Compound, Space group, Case, Functional, Result, experimental value
orthorhombic Zr₂SiN₄, Pmna, -, r²SCAN, density 5.13 g/cm³; energy above competing phases 124 meV/atom; cohesive energy 6.54 eV/atom; states at Fermi level 0.17 per eV per atom, -
monoclinic bismuth tungsten oxide BiWO₄, P2₁, -, r²SCAN+U, density 9.16 g/cm³; energy above competing phases 32 meV/atom, -
orthorhombic Fe₃IrCd intermetallic, Cmcm, -, r²SCAN, density 10.68 g/cm³; energy above competing phases 41 meV/atom; cohesive energy 4.53 eV/atom; states at Fermi level 0.42 per eV per atom, -
monoclinic strontium calcium indium nitride SrCa₂In₂N₄, C2/m, -, r²SCAN, density 4.91 g/cm³; energy above competing phases 76 meV/atom; cohesive energy 3.97 eV/atom; states at Fermi level 0.13 per eV per atom, -
RePdP2, P21/m, -, r²SCAN+rVV10, density 10.03 g/cm³; energy above competing phases 76 meV/atom; cohesive energy 5.28 eV/atom; states at Fermi level 0.20 per eV per atom, -
ZrMo2O8, C2/m, -, r²SCAN+rVV10, density 4.35 g/cm³; energy above competing phases 27 meV/atom; cohesive energy 6.22 eV/atom, "ZrMo2O8 (monoclinic, C2/c): density 4.771 g/cm³ (powder, X-ray density, X-ray diffraction)"
monoclinic cobalt indium phosphide Co₃In₃P₄, Pm, -, r²SCAN+rVV10, density 6.61 g/cm³; energy above competing phases 57 meV/atom; cohesive energy 4.04 eV/atom; states at Fermi level 0.35 per eV per atom, -
GeSb2S7, P1, -, r²SCAN+rVV10, density 3.46 g/cm³; energy above competing phases 42 meV/atom; cohesive energy 3.36 eV/atom, -
orthorhombic VN₂O₇, Pbca, nonmagnetic calculation, r²SCAN+U+rVV10, density 2.34 g/cm³, -
rhombohedral lithium nickel iridium oxide LiNi₂IrO₆, R3, -, r²SCAN, density 7.25 g/cm³; energy above competing phases 70 meV/atom; cohesive energy 4.66 eV/atom; states at Fermi level 0.22 per eV per atom, -
Fe4Ni3PtSi16, P4/mmm, -, r²SCAN, density 5.52 g/cm³; cohesive energy 5.00 eV/atom; states at Fermi level 0.326 per eV per atom, -
hexagonal Hf₂V₂Zn₃ intermetallic, P6/mmm, -, r²SCAN, density 9.80 g/cm³; cohesive energy 3.99 eV/atom; states at Fermi level 0.558 per eV per atom, -